Q: What does r2SCAN meta-GGA give for TiFe3Si2 [P-3m1, #164]?
A: The field gradient Vzz (Ti) is -0.16 ×10²¹ V/m², the field gradient's asymmetry (Ti) is 0.00, the quadrupole coupling size (Ti) is 0.957 MHz and the highest NQR line (Ti) is 0.205 MHz.

Q: What does r²SCAN+U+rVV10 give for Tl2Cu2MnBr6 [C2/m, #12]?
A: The field gradient Vzz (Mn) is 2.17 ×10²¹ V/m², the field gradient's asymmetry (Mn) is 0.22, the quadrupole coupling size (Mn) is 17.3 MHz and the highest NQR line (Mn) is 5.16 MHz.

Q: What does r2SCAN meta-GGA give for Li2EuHfF8 [I-4]?
A: The field gradient Vzz (Eu) is -7.26 ×10²¹ V/m², the field gradient's asymmetry (Eu) is 0.00, the quadrupole coupling size (Eu) is 159 MHz, the highest NQR line (Eu) is 47.6 MHz, the field gradient Vzz (Hf) is -0.89 ×10²¹ V/m² and the field gradient's asymmetry (Hf) is 0.00.

Q: What does r2SCAN meta-GGA give for Sc3Mg3Rh2 [P-62m, #189]?
A: The field gradient Vzz (Sc) is 4.33 ×10²¹ V/m², the field gradient's asymmetry (Sc) is 0.47, the quadrupole coupling size (Sc) is 23.0 MHz, the highest NQR line (Sc) is 4.83 MHz, the field gradient Vzz (Mg) is -1.51 ×10²¹ V/m² and the field gradient's asymmetry (Mg) is 0.90.